Computed values

According to HSE06 (relaxed in HSE06) + transition-state theory with r2SCAN prefactors, interstitial H in non-crystalline In-Zn oxide of metal ratio In:Zn = 1:2 (S2 (156-atom structural model)) (remark: a learned potential made the glass; the activation energy is too high, to judge by measurements; corrected for the glass's own relaxation) has an activation energy of diffusion for the defect in the +1 charge state, 100–400 °C of 1.31 eV and a base-10 logarithm of the diffusivity prefactor D0 in cm²/s in the +1 charge state, 100–400 °C of -1.5. At the r2SCAN+rVV10 level, a Pca2_1 HfO2 (101) slab in vacuum (12 cation layers) (polar axis along c, clean surfaces) (remark: not checked against measurements; it may have no barrier to the lower form; only metastable) shows an average bond distance in metal layer 7 counting from the positively polarised surface of 2.119 Å, an average bond distance in metal layer 8 counting from the positively polarised surface of 2.117 Å, an average bond distance in metal layer 9 counting from the positively polarised surface of 2.116 Å, an average bond distance in metal layer 10 counting from the positively polarised surface of 2.122 Å, an average bond distance in metal layer 11 counting from the positively polarised surface of 2.101 Å and an average bond distance in metal layer 12 counting from the positively polarised surface of 2.063 Å. At the HSE level, an unsaturated bond on a Si atom bonded to three C atoms, close to the interface of SiO2 on 4H-SiC(11-20) (0.8 Å into the 4H-SiC from interface 2) (remark: one site in one model) shows a total spin moment in charge state +1 of 0.00 μB, a closest-neighbor bond length of the Si atom, to C, charge state +1 of 1.79 Å and a net atomic charge on the Si atom from IAO population analysis, charge state +1 of 1.18 e. At the r2SCAN+rVV10 level, bromine-modified In2O3(111) (bixbyite, bare starting surface, 3.4 substitutions/nm², each replacing one O with 2 Br) (simulation cell with a 1.78 nm² cross-section parallel to the surface) (remark: a rebuilt layer, which a real surface needn't reach) shows a Bader charge state (average net charge) of newly added Br attached to 3 In of -0.57 e and an average Br–In bond length of added Br bonded to 3 In of 2.835 Å. According to ωB97M-V/SMD//B3LYP-D4, the aqueous reaction CH3C(O)OOH + SiF2(OH)(SiH3) → CH3COOH + SiF2(OH)(OSiH3) (undissociated molecules at 1 mol/L in pure water, no explicit solvent) (remark: checked against only a few measurements) has a Gibbs free energy of reaction at 25 °C of -541.5 kJ/mol and a ΔE_elec of reaction of -551.9 kJ/mol. At the LAK on r2SCAN geometries level, a Zn atom (bonded to 4 O; 2.16 Å from the defect) at an O vacancy holding one H (charge -1; as H on metal; the missing O was bonded to 2 In and 1 Zn; nearest metals In at 1.6 Å, In at 1.8 Å, Zn at 2.2 Å, Zn at 2.6 Å and In at 3.4 Å) in low-density a-InGaZnO4 (ρ = 5.24 g/cm³) (remark: such values missed their lab check; a learned potential made the glass; metals trap two of the electrons, and in HSE06 such forms are almost never as stable as charge +1; the sign means little, as η is near 1) shows a ⁶⁷Zn quadrupole coupling C_Q (eQV_zz/h) of -19.9 MHz. According to r2SCAN-D4//ωB97X-D3(BJ), the product complex for the gas-phase ligand-exchange reaction Al(CH3)2Cl + Si2H6 → AlH(CH3)Cl + CH3SiH2SiH3 (singlet spin state) (remark: not checked against measurements) has a H − H(separated reactants) at 298 K of -20.2 kJ/mol. At the LAK on r2SCAN geometries level, a Zn atom (with a share of the trapped electrons; neighbours O at 1.95 and 2.11 Å; H at 2.01 Å; nearest metal Ga at 2.39 Å; 1.44 Å from the defect) at an O vacancy holding one H (charge -1; as H on metal; the missing O was bonded to 1 Ga and 3 Zn; nearest metals Zn at 1.4 Å, Zn at 1.9 Å, Zn at 2.0 Å, Ga at 2.3 Å and Zn at 3.3 Å) in amorphous Ga-Zn-O with Ga:Zn = 1:5 (remark: such values missed their lab check; a learned potential made the glass; it may ionize in a larger cell; metals trap two of the electrons, and in HSE06 such forms are almost never as stable as charge +1) shows a ⁶⁷Zn quadrupole coupling C_Q (eQV_zz/h) of -38.3 MHz and an asymmetry ηQ of the quadrupole coupling tensor of 0.27. According to r²SCAN, vacancy-compensated Sr-doped Pca2₁ ZrO2, Sr on 3.12% of cation sites and vacancies on 1.56% of O sites (unstressed, one Zr31SrO63 SQS, uniform polarization inversion, polar → tetragonal → reversed polar) (remark: the same calculation in r2SCAN+rVV10 missed its lab check; real films switch at far lower fields) has an Ec (intrinsic, max. path slope, forward) of 8.0 MV/cm and an intrinsic Ec from the steepest slope of the path (backward) of 4.5 MV/cm. At the scalar-relativistic MP2 level, the isolated neutral Y–Xe diatomic system (lowest-energy electronic solution found, vs. two non-interacting atoms) (remark: not checked against measurements) shows a V(r = 1.5 Å) of 49.33 eV, a V(r = 1.6 Å) of 35.12 eV, a V(r = 1.8 Å) of 18.00 eV, a V(r = 2.2 Å) of 4.930 eV, a V(r = 2.4 Å) of 2.532 eV and a V(r = 2.6 Å) of 1.320 eV. According to ωB97M-V//ωB97X-D3(BJ), the gas-phase dissociation ZnCl2(NH3)⁺ → ZnCl(NH3)⁺ + Cl (remark: not checked against measurements) has a D(0 K) of 0.83 eV. At the scalar-relativistic r2SCAN level, an isolated pair of neutral Co and Tl atoms (lowest electronic state found, head-on collision, by centre-of-mass energy) (remark: not checked against measurements; r2SCAN's free Co atom has a configuration that isn't the lowest in CCSD(T); lacks spin-orbit coupling, which matters here) shows a distance of closest approach at 1 eV of 1.952 Å, a distance of closest approach at 3 eV of 1.843 Å, a distance of closest approach at 10 eV of 1.644 Å, a distance of closest approach at 30 eV of 1.413 Å and a distance of closest approach at 100 eV of 1.139 Å.